First-principles data

Formula, Space group, System, Theory, Remark, Result
orthorhombic BaBiO2Cl, Cmcm, (001) plane strained biaxially by +2%, PET-OMat-S (machine-learned potential), -, strain energy 4.013 meV per atom; average of the two in-plane principal stresses (tension taken as positive) 1.299 GPa
orthorhombic NbW3Se8, Imm2, (010) plane strained biaxially by -2%, PBE+D3(BJ), -, strain energy 12.07 meV per atom; average of the two in-plane principal stresses (tension taken as positive) -4.866 GPa
TiSn2S3Se3, -, "sheet, -0.5% uniaxial strain along a shortest lattice vector", r2SCAN, -, "strain energy 0.222 meV per atom; in-plane uniaxial stress (+ tensile, − compressive) -0.306 N/m"
rhombohedral ordered InP0.875As0.125, R3, "uniaxial [0001] strain of -3.6%, laterally clamped", PET-MAD-S 1.6 (machine-learned potential), -, strain energy 11.24 meV per atom; uniaxial normal stress (compression negative) -4.247 GPa
hexagonal TaVN2, P-6, +0.75% strain applied along the [1-100] axis, SevenNet-0 (machine-learned potential), -, strain energy 0.092 meV per atom; uniaxial normal stress (compression negative) 0.444 GPa
trigonal NiZnSn2, P-3m1, "-3% (0001) biaxial strain, out-of-plane dimension fixed", SevenNet-l3i5 (machine-learned potential), -, strain energy 16.77 meV per atom; average of the two in-plane principal stresses (tension taken as positive) -4.823 GPa
trigonal TiSi3O8, P3m1, "+4.5% (10-10) biaxial strain, out-of-plane dimension fixed", SevenNet-l3i5 (machine-learned potential), -, strain energy 62.41 meV per atom; average of the two in-plane principal stresses (tension taken as positive) 10.74 GPa
orthorhombic Ga3AsSb2, Imm2, -0.5% strain applied along the [010] axis, PET-OMAD-S (machine-learned potential), -, strain energy 0.167 meV per atom; uniaxial normal stress (compression negative) -0.410 GPa
monoclinic Ge2Sb2SeTe4, Cm, (010) plane strained biaxially by -3%, PBEsol, doubtful, strain energy 16.86 meV per atom
orthorhombic FeGeSi, Cmmm, (001) plane strained biaxially by -3%, PBEsol, doubtful, strain energy 30.52 meV per atom
orthorhombic ordered Sn0.5Si0.5O2, Cmmm, (010) plane strained biaxially by -1%, rigid-ion Morse (force field), -, strain energy 4.485 meV per atom; average of the two in-plane principal stresses (tension taken as positive) -7.269 GPa
Ba3B6Ge2O16, P-1, -1% biaxial strain in the (001) plane, PET-OMAD-S (machine-learned potential), -, strain energy 1.231 meV per atom; average of the two in-plane principal stresses (tension taken as positive) -1.721 GPa
tetragonal BaFeCoAs2, I-4m2, (100) plane strained biaxially by -1.2%, MACE-MPA-0 (machine-learned potential), -, strain energy 2.583 meV per atom; average of the two in-plane principal stresses (tension taken as positive) -1.775 GPa
anatase titanium(IV) oxide, -, "+1% (110) biaxial strain, out-of-plane dimension fixed", RPBE, -, strain energy 2.633 meV per atom; average of the two in-plane principal stresses (tension taken as positive) 3.457 GPa
tetragonal C3Si, P-4m2, (001) plane strained biaxially by +1%, PBEsol, -, strain energy 2.779 meV per atom; average of the two in-plane principal stresses (tension taken as positive) 5.984 GPa
monoclinic PtV2P2Br2, C2/m, -2% strain applied along the [100] axis, SevenNet-l3i5 (machine-learned potential), -, strain energy 1.716 meV per atom; uniaxial normal stress (compression negative) -1.395 GPa
zincblende indium monophosphide, -, "+2.4% (110) biaxial strain, out-of-plane dimension fixed", vdW-DF-cx, -, strain energy 13.29 meV per atom; average of the two in-plane principal stresses (tension taken as positive) 3.216 GPa
Ge3N4, I-43d, +2.4% uniaxial strain along [110], PBEsol, -, strain energy 5.406 meV per atom; uniaxial normal stress (compression negative) 6.569 GPa
high quartz (silicon(IV) oxide), -, (10-10) plane strained biaxially by -1.2%, non-SCC DFTB (tight binding), -, strain energy 2.559 meV per atom; average of the two in-plane principal stresses (tension taken as positive) -2.626 GPa
CdI2-type hafnium(IV) sulfide, -, (0001) plane strained biaxially by +0.5%, LDA, -, strain energy 0.480 meV per atom; average of the two in-plane principal stresses (tension taken as positive) 0.877 GPa
monoclinic In5AlPSb5, Cm, +2% strain applied along the [100] axis, LDA, -, strain energy 1.859 meV per atom; uniaxial normal stress (compression negative) 0.983 GPa
galena (lead monosulfide), Fm-3m, +0.75% strain applied along the [001] axis, PBE, -, strain energy 0.565 meV per atom; uniaxial normal stress (compression negative) 0.875 GPa
HfV5CN5, P3m1, -2.4% biaxial strain in the (0001) plane, MACE-MPA-0 (machine-learned potential), -, strain energy 13.46 meV per atom; average of the two in-plane principal stresses (tension taken as positive) -9.753 GPa
WNbTe4, -, "2D sheet, ε_biax = +1% in plane", CHGNet 0.3.0 (machine-learned potential), -, strain energy 0.737 meV per atom; mean normal membrane stress (tension positive) 0.302 N/m